Computed values

DFT (LDA) gives P substituting for Se (next to 1 Cd and 3 Zn) in CdZnSSe (P3m1) (1 in 8) a lattice parameter a of 3.954 Å, a c of 13.31 Å, a mean dopant-site bond length (CN = 4) of 2.329 Å and a ΔV_atom/V_atom of -1.233 %.
DFT-PBEsol predicts that ordered Mg₀.₅Cd₀.₅Te (No. 160) has a lattice parameter a of 4.576 Å, a c of 22.34 Å, a ρ_calc of 4.819 g/cm^3, a mean nearest-neighbour distance of 2.794 Å and a Cd–neighbour distance averaged over the 4 closest atoms of 2.810 Å.